At the ωB97X-D3(BJ) level, gaseous BCl2(NH2)⁺ (doublet, cation of: aminodichloroborane) shows a B-Cl distance (center to ligand) of 1.699 Å, a B-N distance of 1.517 Å, a Cl-B-Cl angle of 130 degrees and a Cl-B-N angle of 115 degrees.
At the RPBE-D3//r2SCAN+rVV10 level, PH3 adsorbed on amorphous SiO2 with 4.1 Si-CH3 per nm² (coverage 0.69 per nm², intact) (remark: not checked against measurements; one small patch, and a learned potential made the glass) shows an adsorption energy (negative if bound) of -0.32 eV.
According to r2SCAN+rVV10, a C atom (in C6H17N3Si; bonded to 3 H and N; C-N 1.45 Å) of reacted SiH(NMe2)3 (split into C6H18N3Si (on W) and H (on W)) on clean (110) surface of tungsten (θ = 0.88 nm⁻²) (remark: other products may be lower) has a shortest bond length C-H of 1.09 Å, a longest bond length C-H of 1.10 Å and a height above the adsorbate-free surface's top heavy atom of 3.8 Å.
At the rev-vdW-DF2//r2SCAN+rVV10 level, the reaction O(surface) + 2 HBr(g) → 2 Br(surface) + H2O(g) on previously adsorbate-free (110) face of rutile-structure TiO$_{2}$ in which 2 bromine atoms take the place of each of 1.7 oxygen atoms per nm² (surface area of 1.15 nm² per cell) (remark: not checked against measurements; a rebuilt layer, which a real surface needn't reach; sensitive to the slab's thickness) shows a mean reaction energy (from zero up to this coverage) of -1.08 eV and a mean reaction energy (from 0.9 per nm² up to this coverage) of -1.00 eV.
At the r2SCAN level, interstitial fluorine in the Σ5 (310)[001] symmetrical tilt boundary of L1_2-ordered Al$_{3}$Sc (areal solute density 0.95 atoms/nm²) (remark: not checked against measurements) shows a segregation energy from the same sort of site in bulk Al3Sc (negative if bound) (most stable site) of -1.47 eV.
At the RPBE//r2SCAN+rVV10 level, the removal of one surface atom as CH2(g) on H-covered diamond(100) at 4.0 H atoms/nm², starting from the clean (2×1) symmetric-dimer surface (surface area of 1.01 nm² per cell) (remark: not checked against measurements; an upper bound; its electronic state is in doubt; r2SCAN+rVV10's magnetism here may be an artefact) shows a removal energy (at the easiest site found, with any ligands taken from the surface) of 9.58 eV.
According to RPBE//rev-vdW-DF2, atomic N adsorbed on Mo(111) (remark: the same calculation in rev-vdW-DF2 missed its lab check) has a formation energy (against NH3(g) and H2(g)) of -0.27 eV.
At the r2SCAN+rVV10//rev-vdW-DF2 level, the reaction CF2C(O)O* → CFC(O)O* + F* on Ir(111) (remark: the same calculation in rev-vdW-DF2 missed its lab check) shows an activation barrier from the adsorbed reactant of 0.58 eV.
At the RPBE level, interfacial Zn in the Cu(111)/N-TaN(0001) coincidence interface (N-terminated TaN, WC structure type) (0.66 nm² of interface per solute atom, surface cell ratio 4:3, relative rotation 30°, residual TaN strain -0.6% / -0.6%) (remark: the same calculation in r2SCAN missed its lab check; an idealized interface, with no sites tried inside the TaN; the fracture surfaces are metastable) shows a Rice-Wang change in the work of separation per solute atom (negative if embrittling) (solute on the Cu fracture surface) of -0.13 eV.
According to r2SCAN ΔSCF on r2SCAN+rVV10 geometries, a surface O atom (bonded to 2 Hf, and to C of the adsorbate; 1.8 Å below the adsorbate-free surface's top heavy atom) beside reacted CH2 (turned into CH3 (with H from the slab, on O)) on OH-terminated amorphous HfO$_{2}$ (6.7 OH nm⁻²) (θ = 0.84 nm⁻²) (remark: its lab check passed, but had no case like this; one small patch, and a learned potential made the glass; other products may be lower) has a core-level O 1s binding energy (from the vacuum level of the adsorbate-free surface, calibrated to one measured line) of 535.91 eV, a core-level O 1s binding-energy shift (relative to the substrate's own line) of 1.56 eV, an initial-state part of the O 1s shift (relative to the substrate's own line) of 0.83 eV and a final-state (screening) part of the O 1s shift (relative to the substrate's own line) of 0.73 eV.
According to r2SCAN+rVV10, tetragonal (P4mm) PbTiO$_{3}$(001) sandwiched between short-circuited Pt(001) electrodes (17 cation planes thick, ending in PbO, at -3% biaxial strain, fcc Pt strained to fit the film, abrupt single-domain model, planes counted from the interface that the polarization points away from) (remark: not checked against measurements) has an out-of-plane polar cation-anion offset in cation plane 7 of 0.66 Å, an out-of-plane polar cation-anion offset in cation plane 8 of 0.48 Å, an out-of-plane polar cation-anion offset in cation plane 9 of 0.66 Å, an out-of-plane polar cation-anion offset in cation plane 10 of 0.48 Å, an out-of-plane polar cation-anion offset in cation plane 11 of 0.66 Å and an out-of-plane polar cation-anion offset in cation plane 12 of 0.48 Å.
According to scalar-relativistic Hartree-Fock, a pair of neutral Li and Ag atoms in vacuum (lowest state identified, spin-unrestricted SCF) (remark: unlike r2SCAN's) has a net number of unpaired spins (0.25 Å apart) of 2, a net number of unpaired spins (0.7 Å apart) of 2, a net number of unpaired spins (0.8 Å apart) of 2 and a net number of unpaired spins (0.9 Å apart) of 2.